At the DFT-r2SCAN level, calcium metavanadate in #12 shows an electronic part of the relative permittivity at the r²SCAN level of 3.74.

At the DFT-r2SCAN level, zircon-type scandium phosphate shows an electronic part of the relative permittivity at the r²SCAN level of 3.55.

According to DFT-r2SCAN, layered LiRhO2 has an electronic part of the relative permittivity at the r²SCAN level of 6.37.

At the DFT-r2SCAN level, In6WO12 in R-3 shows an electronic part of the relative permittivity at the r²SCAN level of 4.83.

According to DFT-r2SCAN, Tl8Si3Te3Se7 in #1 has an electronic part of the relative permittivity at the r²SCAN level of 9.61.

According to DFT-r2SCAN, PbOF in C2/c has an electronic part of the relative permittivity at the r²SCAN level of 5.40.

At the DFT-r2SCAN level, NH4K3I4 in #217 shows an electronic part of the relative permittivity at the r²SCAN level of 3.17.

According to DFT-r2SCAN, tetragonal zirconium oxysulfide has an electronic part of the relative permittivity at the r²SCAN level of 9.22.